First-principles data

Formula	Space group	System	Functional	Remark	Result
monoclinic CoMnSn₄	C2/m	-	PBEsol+DMFT	-	maximum dynamically screened moment of a d shell in the paramagnetic state 3.504 μB; maximum instantaneous local moment of a d shell 3.640 μB
cubic GeV₇	Pm3̄	tin replacing germanium, 1-in-4 replacement	r2SCAN	-	lattice constant a 4.765 Å; avg. dopant–NN distance (12 neighbors) 2.737 Å; ΔV_atom/V_atom 1.622 %
TlSe-type In₀.₅Ga₀.₅Se	-	tin replacing gallium, 1-in-8 replacement	PBEsol	-	ΔE_sub 1.13 eV
orthorhombic BaCdRh₂	Pmmn	-	r2SCAN	-	mean atomic volume 25.5 Å3/atom
monoclinic Au₄CuPd₃	C2/m	-	r2SCAN	-	computed band gap 0.00 eV
Ti5Ge	C2/m	Ta substituting for Ti (site 1 of 3), 1 in 30	optB88-vdW	-	near-Fermi-level density of states (DOS, window half-width ≈ 0.4 eV) 1.284 states/eV per atom
tetragonal Ta₈W	I4/mmm	neutral tungsten antisite on the tantalum site (14-fold site), W-rich case, periodic cell with 27 atoms	optPBE-vdW	doubtful: it includes the strain energy of another functional's geometry	energy of formation -0.15 eV
cubic PdZn₃	Pm3̄m	-	r2SCAN	-	mean atomic volume 13.9 Å3/atom
4Ha-niobium(IV) selenide	-	cadmium replacing niobium (site 3 of 3), 1-in-12 replacement	PET-OMat-S (machine-learned potential)	doubtful: it includes the strain energy of another functional's geometry	ΔE_sub 2.98 eV
K2AlH5	P4/mmm	Sn substituting for Al, 1 in 4	LDA	doubtful	total spin moment ms of the cell 0.000 μB; largest local magnetic moment (spin contribution) 0.000 μB
ordered HfS₀.₅Se₁.₅	-	atomically thin sheet	HSE06	-	IP 6.23 eV
(101̄0) hexagonal BiInO₂ surface	P6₃/mmc	5.8 Å thick film	PBEsol	doubtful	near-Fermi-level density of states (DOS, window half-width ≈ 0.2 eV) 0.224 states/eV per atom